At the r2SCAN level, an O atom (bonded to 2 In and 1 Ga; 3.22 Å from the defect) at interstitial H (charge -1; as H on metal; nearest metals In at 1.9 Å, In at 2.0 Å, In at 2.4 Å, Ga at 2.7 Å and Ga at 3.2 Å) in amorphous In-Ga oxide (In:Ga = 2:1) (remark: not checked against measurements; a learned potential made the glass; usually not the lowest form at this charge; without the cell's charged background, about 0.2 eV higher per unit of positive charge; with the core hole its sign may differ) shows an initial-state O 1s binding energy relative to the average for oxygen in the defect-free film of -0.54 eV and a defect-induced initial-state shift in the O 1s binding energy of the same atom of 0.09 eV.

At the r2SCAN level, an O atom (bonded to 2 In and 2 Ga; 2.91 Å from the defect) at an O vacancy holding one H (charge +1; as H on metal; the missing O was bonded to 1 In, 1 Ga and 1 Zn; nearest metals Ga at 1.7 Å, Zn at 2.1 Å, In at 2.3 Å, Zn at 2.8 Å and Zn at 3.0 Å) in amorphous InGaZnO₄ (remark: not checked against measurements; a learned potential made the glass; without the cell's charged background, about 0.2 eV higher per unit of positive charge; with the core hole its sign may differ) shows an initial-state O 1s binding energy relative to the average for oxygen in the defect-free film of 0.42 eV and a defect-induced initial-state shift in the O 1s binding energy of the same atom of 0.09 eV.

At the r2SCAN level, an O atom (bonded to 3 In and 1 Zn; 3.29 Å from the defect) at interstitial H (charge -1; as a hydroxyl; nearest metals Zn at 2.5 Å, Zn at 2.6 Å, Zn at 2.7 Å, In at 2.8 Å and Zn at 3.0 Å) in a-In-Zn-O (cation ratio In:Zn = 1:1) (remark: not checked against measurements; a learned potential made the glass; it may ionize in a larger cell; metals trap two of the electrons, and in HSE06 such forms are almost never as stable as charge +1; includes a lasting rearrangement of the glass; without the cell's charged background, about 0.2 eV higher per unit of positive charge; with the core hole its sign may differ) shows an initial-state O 1s binding energy relative to the average for oxygen in the defect-free film of 0.18 eV and a defect-induced initial-state shift in the O 1s binding energy of the same atom of 0.23 eV.

According to r2SCAN, an O atom (bonded to 4 In; 3.37 Å from the defect) at an O vacancy holding one H (charge +1; as H on metal; the missing O was bonded to 3 In; nearest metals In at 1.9 Å, In at 2.0 Å, In at 2.9 Å, In at 3.6 Å and In at 3.7 Å) in amorphous In₂O₃ (remark: not checked against measurements; a learned potential made the glass; without the cell's charged background, about 0.2 eV higher per unit of positive charge; with the core hole its sign may differ) has an initial-state O 1s binding energy relative to the average for oxygen in the defect-free film of 0.02 eV and a defect-induced initial-state shift in the O 1s binding energy of the same atom of -0.07 eV.

According to r2SCAN, an O atom (bonded to 2 In and 1 Ga; 3.21 Å from the defect) at an O vacancy (charge 0; the missing O was bonded to 1 In and 2 Ga; nearest metals Ga at 1.4 Å, Ga at 1.6 Å, In at 2.6 Å, In at 3.8 Å and In at 3.9 Å) in a-In-Ga-O (cation ratio In:Ga = 1:1) (remark: not checked against measurements; a learned potential made the glass; with the core hole its sign may differ) has an initial-state O 1s binding energy relative to the average for oxygen in the defect-free film of 0.08 eV and a defect-induced initial-state shift in the O 1s binding energy of the same atom of 0.24 eV.

According to r2SCAN, an O atom (bonded to 2 In and 1 Ga; to 3 In and 1 Ga without the defect; 2.77 Å from the defect) at an O vacancy (charge 0; the missing O was bonded to 2 In and 1 Ga; nearest metals In at 1.7 Å, In at 1.9 Å, Ga at 2.3 Å, In at 3.3 Å and In at 3.7 Å) in amorphous InGaZnO_x (In/Ga/Zn molar ratio 3/1/2) (remark: not checked against measurements; a learned potential made the glass; it may ionize in a larger cell; with the core hole its sign may differ) has an initial-state O 1s binding energy relative to the average for oxygen in the defect-free film of -0.02 eV and a defect-induced initial-state shift in the O 1s binding energy of the same atom of 0.13 eV.

At the r2SCAN level, an O atom (bonded to 1 Ga and 2 Zn; 2.74 Å from the defect) at interstitial H (charge -1; as H on metal; nearest metals Zn at 1.6 Å, Zn at 1.7 Å, Zn at 2.9 Å, In at 2.9 Å and Ga at 3.0 Å) in amorphous InGaZnO_x (In/Ga/Zn molar ratio 5/1/3) (remark: not checked against measurements; a learned potential made the glass; usually not the lowest form at this charge; without the cell's charged background, about 0.2 eV higher per unit of positive charge; with the core hole its sign may differ) shows an initial-state O 1s binding energy relative to the average for oxygen in the defect-free film of -0.73 eV and a defect-induced initial-state shift in the O 1s binding energy of the same atom of -0.11 eV.

According to r2SCAN, an O atom (bonded to 2 Ga and 1 Zn; 3.09 Å from the defect) at an O vacancy (charge +2; the missing O was bonded to 1 In and 3 Ga; nearest metals Ga at 2.2 Å, In at 2.3 Å, Ga at 2.5 Å, Ga at 2.6 Å and Ga at 3.0 Å) in amorphous In-Ga-Zn oxide (In:Ga:Zn = 1:3:2) (remark: not checked against measurements; a learned potential made the glass; without the cell's charged background, about 0.2 eV higher per unit of positive charge; with the core hole its sign may differ) has an initial-state O 1s binding energy relative to the average for oxygen in the defect-free film of 0.51 eV and a defect-induced initial-state shift in the O 1s binding energy of the same atom of -0.12 eV.

According to r2SCAN, an O atom (bonded to 1 In and 3 Zn; 3.04 Å from the defect) at an O vacancy holding one H (charge -1; as H on metal; the missing O was bonded to 4 Zn; nearest metals Zn at 1.1 Å, Zn at 1.6 Å, Zn at 2.2 Å, Zn at 3.2 Å and Zn at 3.3 Å) in amorphous InGaZnO_x (In/Ga/Zn molar ratio 1/1/4) (remark: not checked against measurements; a learned potential made the glass; metals trap two of the electrons, and in HSE06 such forms are almost never as stable as charge +1; includes a lasting rearrangement of the glass; without the cell's charged background, about 0.2 eV higher per unit of positive charge; with the core hole its sign may differ) has an initial-state O 1s binding energy relative to the average for oxygen in the defect-free film of -0.15 eV and a defect-induced initial-state shift in the O 1s binding energy of the same atom of 0.00 eV.

According to r2SCAN, an O atom (bonded to 2 Ga and 2 Zn; 2.68 Å from the defect) at an O vacancy holding two H (charge +2; as one H on metal and a hydroxyl; the missing O was bonded to 1 In, 1 Ga and 2 Zn; nearest metals Ga at 1.9 Å, Zn at 2.0 Å, Zn at 2.2 Å, In at 3.1 Å and Ga at 3.5 Å) in amorphous InGaZnO_x (In/Ga/Zn molar ratio 1/3/6) (remark: not checked against measurements; a learned potential made the glass; without the cell's charged background, about 0.2 eV higher per unit of positive charge; with the core hole its sign may differ) has an initial-state O 1s binding energy relative to the average for oxygen in the defect-free film of 0.71 eV and a defect-induced initial-state shift in the O 1s binding energy of the same atom of 0.19 eV.

At the r2SCAN level, an O atom (bonded to 1 In, 1 Ga and 2 Zn; to 1 Ga and 3 Zn without the defect; 3.28 Å from the defect) at an O vacancy holding one H (charge +1; as H on metal; the missing O was bonded to 1 In, 1 Ga and 2 Zn; nearest metals Zn at 1.6 Å, In at 2.0 Å, Ga at 2.5 Å, Zn at 3.1 Å and Zn at 3.3 Å) in amorphous InGaZnO_x (In/Ga/Zn molar ratio 1/1/2) (remark: not checked against measurements; a learned potential made the glass; includes a lasting rearrangement of the glass; without the cell's charged background, about 0.2 eV higher per unit of positive charge; with the core hole its sign may differ) shows an initial-state O 1s binding energy relative to the average for oxygen in the defect-free film of 0.60 eV and a defect-induced initial-state shift in the O 1s binding energy of the same atom of 0.15 eV.

According to r2SCAN, an O vacancy holding one H (charge +1) in amorphous InGaZnO_x (In/Ga/Zn molar ratio 5/1/6) (remark: not checked against measurements; a learned potential made the glass; without the cell's charged background, about 0.2 eV higher per unit of positive charge; with the core hole its sign may differ; some sites include a lasting rearrangement of the glass) has an initial-state O 1s ⟨EB(with defect) − EB(without defect)⟩ over the same O atoms within 4 Å of the defect (average of 12 sites) of 0.11 eV, a lowest of 12 per-site averages of the initial-state O 1s XPS binding energy shift for oxygen within 4 Å of the defect, with respect to the same atoms in its absence of 0.00 eV and an initial-state ΔEB(O 1s) (mean for the defect's O neighbors within 4 Å, referenced to the same atoms in the defect-free cell, highest of 12 sites) of 0.20 eV.

According to r2SCAN, an O atom (bonded to 2 Ga and 1 Zn; 2.08 Å from the defect) at interstitial H (charge +1; as a hydroxyl; nearest metals Ga at 2.5 Å, Ga at 2.5 Å, Zn at 2.6 Å, Zn at 2.9 Å and Ga at 3.1 Å) in amorphous Ga-Zn oxide (Ga:Zn = 5:1) (remark: not checked against measurements; a learned potential made the glass; without the cell's charged background, about 0.2 eV higher per unit of positive charge; with the core hole its sign may differ) has an initial-state O 1s binding energy relative to the average for oxygen in the defect-free film of 0.37 eV and a defect-induced initial-state shift in the O 1s binding energy of the same atom of 0.27 eV.

According to r2SCAN, an O atom (bonded to 2 In and 2 Zn; 2.48 Å from the defect) at interstitial H (charge -1; as H on metal; nearest metals Zn at 1.8 Å, In at 1.9 Å, Zn at 2.8 Å, Ga at 3.0 Å and Zn at 3.2 Å) in amorphous In-Ga-Zn oxide (In:Ga:Zn = 1:2:1) (remark: not checked against measurements; a learned potential made the glass; usually not the lowest form at this charge; includes a lasting rearrangement of the glass; without the cell's charged background, about 0.2 eV higher per unit of positive charge; with the core hole its sign may differ) has an initial-state O 1s binding energy relative to the average for oxygen in the defect-free film of -0.23 eV and a defect-induced initial-state shift in the O 1s binding energy of the same atom of -0.26 eV.

According to r2SCAN, an O atom (bonded to 3 In and 1 Zn; to 3 In and 1 Ga without the defect; 2.46 Å from the defect) at interstitial H (charge -1; as H on metal; nearest metals Ga at 1.5 Å, In at 2.3 Å, In at 2.9 Å, In at 3.1 Å and In at 3.3 Å) in amorphous InGaZnO_x (In/Ga/Zn molar ratio 2/1/1) (remark: not checked against measurements; a learned potential made the glass; usually not the lowest form at this charge; includes a lasting rearrangement of the glass; without the cell's charged background, about 0.2 eV higher per unit of positive charge; with the core hole its sign may differ) has an initial-state O 1s binding energy relative to the average for oxygen in the defect-free film of 0.23 eV and a defect-induced initial-state shift in the O 1s binding energy of the same atom of 0.03 eV.

At the r2SCAN level, an O atom (bonded to 4 In; 2.69 Å from the defect) at an O vacancy (charge +2; the missing O was bonded to 3 In; nearest metals In at 2.1 Å, In at 2.6 Å, In at 3.4 Å, In at 3.5 Å and In at 3.5 Å) in a-In-Zn-O (cation ratio In:Zn = 2:1) (remark: not checked against measurements; a learned potential made the glass; without the cell's charged background, about 0.2 eV higher per unit of positive charge; with the core hole its sign may differ) shows an initial-state O 1s binding energy relative to the average for oxygen in the defect-free film of 0.20 eV and a defect-induced initial-state shift in the O 1s binding energy of the same atom of 0.32 eV.

At the r2SCAN level, an O atom (bonded to 4 Zn; to 5 Zn without the defect; 2.98 Å from the defect) at an O vacancy (charge 0; the missing O was bonded to 4 Zn; nearest metals Zn at 1.4 Å, Zn at 1.7 Å, Zn at 2.1 Å, Zn at 2.5 Å and Zn at 3.6 Å) in a-In-Zn-O (cation ratio In:Zn = 1:5) (remark: not checked against measurements; a learned potential made the glass; with the core hole its sign may differ) shows an initial-state O 1s binding energy relative to the average for oxygen in the defect-free film of 0.84 eV and a defect-induced initial-state shift in the O 1s binding energy of the same atom of 0.25 eV.

According to r2SCAN, an O atom (bonded to 2 Ga and 1 Zn; 3.54 Å from the defect) at interstitial H (charge -1; as a hydroxyl; nearest metals Ga at 2.3 Å, Zn at 2.4 Å, Ga at 2.7 Å, Ga at 2.8 Å and Zn at 2.9 Å) in a-Ga-Zn-O (cation ratio Ga:Zn = 1:2) (remark: not checked against measurements; a learned potential made the glass; metals trap two of the electrons, and in HSE06 such forms are almost never as stable as charge +1; without the cell's charged background, about 0.2 eV higher per unit of positive charge; with the core hole its sign may differ) has an initial-state O 1s binding energy relative to the average for oxygen in the defect-free film of 0.22 eV and a defect-induced initial-state shift in the O 1s binding energy of the same atom of 0.23 eV.

According to r2SCAN, an O atom (bonded to 2 In, 1 Ga and 1 Zn; 3.04 Å from the defect) at an O vacancy holding one H (charge -1; as H on metal; the missing O was bonded to 2 In, 1 Ga and 1 Zn; nearest metals Zn at 1.8 Å, In at 1.8 Å, Zn at 2.5 Å, In at 2.7 Å and In at 3.5 Å) in amorphous In-Ga-Zn oxide (In:Ga:Zn = 4:1:1) (remark: not checked against measurements; a learned potential made the glass; it may ionize in a larger cell; metals trap two of the electrons, and in HSE06 such forms are almost never as stable as charge +1; without the cell's charged background, about 0.2 eV higher per unit of positive charge; with the core hole its sign may differ) has an initial-state O 1s binding energy relative to the average for oxygen in the defect-free film of 0.49 eV and a defect-induced initial-state shift in the O 1s binding energy of the same atom of 0.22 eV.

At the r2SCAN level, an O atom (bonded to 3 In and 1 Zn; 3.90 Å from the defect) at interstitial H (charge -1; as a hydroxyl; nearest metals Zn at 2.4 Å, In at 2.4 Å, In at 2.8 Å, Zn at 3.0 Å and In at 3.0 Å) in amorphous In-Zn oxide (In:Zn = 1:2) (remark: not checked against measurements; a learned potential made the glass; it may ionize in a larger cell; metals trap two of the electrons, and in HSE06 such forms are almost never as stable as charge +1; without the cell's charged background, about 0.2 eV higher per unit of positive charge; with the core hole its sign may differ) shows an initial-state O 1s binding energy relative to the average for oxygen in the defect-free film of -0.17 eV and a defect-induced initial-state shift in the O 1s binding energy of the same atom of -0.02 eV.

According to PBEsol on r²SCAN geometries, the model's only O atom bonded to one Al and one Ru in the amorphous Al2O3 in a stack of Ru(0001)/amorphous Al₂O₃/Ru(0001) stack (remark: atoms' shifts narrowly missed their lab check; one small model of the interface; the stack has a lower, rebuilt form; the shift's zero is unsure by a few tenths of an eV) has an initial-state O 1s binding-energy shift (relative to the mean line 3 to 5.5 Å from the metal in the amorphous Al2O3) of -0.21 eV.

At the r2SCAN level, an O atom (bonded to 1 In and 2 Ga; 2.83 Å from the defect) at interstitial H (charge -1; as H on metal; nearest metals Ga at 1.8 Å, In at 1.9 Å, In at 2.7 Å, Ga at 2.9 Å and Ga at 3.4 Å) in amorphous In-Ga oxide (In:Ga = 1:2) (remark: not checked against measurements; a learned potential made the glass; usually not the lowest form at this charge; without the cell's charged background, about 0.2 eV higher per unit of positive charge; with the core hole its sign may differ) shows an initial-state O 1s binding energy relative to the average for oxygen in the defect-free film of 0.33 eV and a defect-induced initial-state shift in the O 1s binding energy of the same atom of 0.13 eV.

At the r2SCAN level, an O atom (neighbours Ga at 1.86 Å (which has 3 O), Zn at 1.89 Å (3 O), In at 2.11 Å (5 O); 2.09 Å from the defect) at an O vacancy holding one H (charge +1; as H on metal; the missing O was bonded to 2 In, 1 Ga and 1 Zn; nearest metals Ga at 1.8 Å, In at 2.1 Å, Zn at 2.5 Å, In at 2.5 Å and In at 3.6 Å) in amorphous In-Ga-Zn oxide (In:Ga:Zn = 2:3:1) (remark: not checked against measurements; a learned potential made the glass; without the cell's charged background, about 0.2 eV higher per unit of positive charge; with the core hole its sign may differ) shows an initial-state O 1s binding energy relative to the average for oxygen in the defect-free film of 0.34 eV and a defect-induced initial-state shift in the O 1s binding energy of the same atom of 0.79 eV.

At the r2SCAN level, an O atom (bonded to 4 In; 3.57 Å from the defect) at an O vacancy holding one H (charge +1; as H on metal; the missing O was bonded to 2 In and 2 Ga; nearest metals Ga at 2.1 Å, In at 2.2 Å, In at 2.2 Å, Ga at 2.4 Å and In at 3.5 Å) in amorphous In-Ga-Zn oxide (In:Ga:Zn = 3:2:1) (remark: not checked against measurements; a learned potential made the glass; without the cell's charged background, about 0.2 eV higher per unit of positive charge; with the core hole its sign may differ) shows an initial-state O 1s binding energy relative to the average for oxygen in the defect-free film of -0.28 eV and a defect-induced initial-state shift in the O 1s binding energy of the same atom of 0.04 eV.

At the r2SCAN level, an O atom (bonded to 1 In, 2 Ga and 1 Zn; 2.87 Å from the defect) at interstitial H (charge +1; as a hydroxyl; nearest metals In at 2.3 Å, In at 2.6 Å, In at 2.7 Å, In at 2.7 Å and Ga at 3.0 Å) in amorphous InGaZnO_x (In/Ga/Zn molar ratio 2/2/1) (remark: not checked against measurements; a learned potential made the glass; includes a lasting rearrangement of the glass; without the cell's charged background, about 0.2 eV higher per unit of positive charge; with the core hole its sign may differ) shows an initial-state O 1s binding energy relative to the average for oxygen in the defect-free film of 0.82 eV and a defect-induced initial-state shift in the O 1s binding energy of the same atom of 0.08 eV.

At the r2SCAN level, an O atom (bonded to 1 In, 1 Ga and 1 Zn; 3.36 Å from the defect) at interstitial H (charge -1; as a hydroxyl; nearest metals Zn at 2.7 Å, Ga at 2.7 Å, Zn at 2.7 Å, In at 2.8 Å and In at 3.0 Å) in amorphous InGaZnO_x (In/Ga/Zn molar ratio 4/2/3) (remark: not checked against measurements; a learned potential made the glass; metals trap two of the electrons, and in HSE06 such forms are almost never as stable as charge +1; includes a lasting rearrangement of the glass; without the cell's charged background, about 0.2 eV higher per unit of positive charge; with the core hole its sign may differ) shows an initial-state O 1s binding energy relative to the average for oxygen in the defect-free film of -0.16 eV and a defect-induced initial-state shift in the O 1s binding energy of the same atom of 0.30 eV.